Calculated properties

| formula | system | functional | remark | result |
|---|---|---|---|---|
| HCOOH adsorbed on CO-precovered Ir(111) with 7.8 CO per nm² | in-plane cell area 1.03 nm² | RPBE//rev-vdW-DF2 | the same calculation in rev-vdW-DF2 missed its lab check on clean surfaces | adsorption energy E$_{ads}$ (negative = bound) 0.68 eV; adsorption energy penalty vs. the clean surface (positive = weaker binding) 0.74 eV |
| Si$_2$H$_6$ on Si-terminated Mo$_3$Si(110) with 8.9 preadsorbed Si atoms per nm² | in-plane cell area 1.35 nm² | rev-vdW-DF2 | this method missed its lab check on clean surfaces | adsorption energy E$_{ads}$ (negative = bound) -0.46 eV |
| CH3CH(CH3)CH3 adsorbed on Al/Cu-terminated θ-CuAl2(101) | - | rev-vdW-DF2 | this method missed its lab check | adsorption energy E$_{ads}$ (negative = bound) -0.34 eV; reaction energy of formation from gaseous CH$_4$ and gaseous H$_2$ 1.55 eV |
| WOF4 adsorbed on Si-terminated tetragonal WSi2(112) precovered with 5.6 I per nm² | 1.24 nm² cell | optB88-vdW//rev-vdW-DF2 | the same calculation in rev-vdW-DF2 missed its lab check on clean surfaces; the surface itself rearranges; the layer has a lower arrangement that the search missed; may include a further rebuilding of the surface | adsorption energy E$_{ads}$ (negative = bound) -0.56 eV |
| Hf(NMe2)4 adsorbed on bare TaC(100) | coverage 0.78 per nm², intact | r2SCAN+rVV10 | this method missed its lab check | adsorption energy (negative if bound) -3.67 eV |
| W(CO)$_6$ on unpassivated InP(110) | molecular adsorbate, areal density 0.68 nm⁻² | HSE06-D3//r2SCAN+rVV10 | the same calculation in r2SCAN+rVV10 missed its lab check | adsorption energy (negative if bound) -0.80 eV |
| (CH3)3CNH2 adsorbed on Ru(0001) precovered with 11.8 F per nm² | 1.02 nm² cell | rev-vdW-DF2 | this method missed its lab check on clean surfaces | adsorption energy E$_{ads}$ (negative = bound) -1.91 eV; adsorption energy penalty vs. the clean surface (positive = weaker binding) -0.47 eV |
| RhCl3 adsorbed on the (110) face of RhAl terminated by both aluminum and rhodium and already bearing 15.8 rhodium adatoms per square nanometer | 1.01 nm² of surface per periodic cell | r2SCAN+rVV10//rev-vdW-DF2 | the same calculation in rev-vdW-DF2 missed its lab check on clean surfaces; the surface itself rearranges; it may split as it lands | adsorption energy E$_{ads}$ (negative = bound) -5.70 eV |
| atomic I adsorbed on Rh(111) precovered with 1.9 (MeCp) per nm² | 1.57 nm² cell | optB88-vdW//rev-vdW-DF2 | the same calculation in rev-vdW-DF2 missed its lab check on clean surfaces | adsorption energy E$_{ads}$ (negative = bound) -3.31 eV |
| NO adsorbed on monolayer WS$_2$ (freestanding) | molecular adsorbate, areal density 0.72 nm⁻² | RPBE-D3//r2SCAN+rVV10 | not checked against measurements | adsorption energy (negative if bound) -0.13 eV |
| SiH2Cl2 adsorbed on Si-terminated NiSi2(111) precovered with 15.6 Ni per nm² | 1.15 nm² cell | RPBE//rev-vdW-DF2 | the same calculation in rev-vdW-DF2 missed its lab check on clean surfaces; an adsorbed state may be short-lived; it may split as it lands | adsorption energy E$_{ads}$ (negative = bound) -0.85 eV |
| TaCl$_5$ on fluorinated bixbyite Y$_2$O$_3$(111) (3.1 bridging F/nm²) | molecular adsorbate, areal density 0.52 nm⁻² | r2SCAN+rVV10 | not checked against measurements | adsorption energy (negative if bound) -3.24 eV |
| dicobalt hexacarbonyl tert-butylacetylene adsorbed on bare GaAs(110) | molecular adsorbate, areal density 0.74 nm⁻² | ωB97M-V//r2SCAN+rVV10 | the same calculation in r2SCAN+rVV10 missed its lab check | adsorption energy (negative if bound) -0.96 eV |
| Si$_2$Cl$_6$/Ge(100)-(2×1) with OH and H on opposite ends of each dimer and every OH on the same side of the row | molecular adsorbate, areal density 0.78 nm⁻² | RPBE-D3//r2SCAN+rVV10 | not checked against measurements; partly dissociated, with a bond stretched by over 18% | adsorption energy (negative if bound) -0.48 eV |
| CH$_3$CH$_2$I adsorbed on PF$_3$-precovered Mo(110) with 3.6 PF$_3$ per nm² | in-plane cell area 1.12 nm² | r2SCAN+rVV10//rev-vdW-DF2 | the same calculation in rev-vdW-DF2 missed its lab check on clean surfaces | adsorption energy E$_{ads}$ (negative = bound) -1.81 eV; adsorption energy penalty vs. the clean surface (positive = weaker binding) -0.25 eV |
| Si$_3$H$_8$ at Si-terminated MoSi$_2$(112) (tetragonal polymorph) precovered by 4.0 PF$_3$ per nm² | in-plane cell area 1.24 nm² | RPBE//rev-vdW-DF2 | the same calculation in rev-vdW-DF2 missed its lab check on clean surfaces; the surface itself rearranges; the layer rearranges into a lower form than its reference; an adsorbed state may be short-lived; the layer has a lower arrangement that the search missed; the search may have missed a lower arrangement of the layer | adsorption energy E$_{ads}$ (negative = bound) 0.27 eV; adsorption energy penalty vs. the clean surface (positive = weaker binding) 0.00 eV |